Calculated properties

Rb2CdF2Cl2 (space group I4/mmm), at 6 GPa
functional: HSE06
computed lowest direct band-gap energy E_dir: 5.924 eV

Cs2TeCl4I2 (space group I4/m)
functional: SevenNet-0+D3(BJ) (machine-learned potential)
remark: doubtful: it relaxed to a cell whose proportions differ from the given one's by over 8%; without LO-TO splitting
highest phonon wavenumber at q = 0 (without LO–TO splitting): 249 1/cm

TiSnS3Se (space group Pm)
functional: r2SCAN+D3(BJ)
remark: doubtful
wavenumber of the lowest-lying optical phonon at the Brillouin zone centre (negative if imaginary): -78.99 1/cm

MgCdSn2P4 (magnesium cadmium tin phosphide) (space group I-4)
functional: PBEsol
average volume per atom: 25 Å3/atom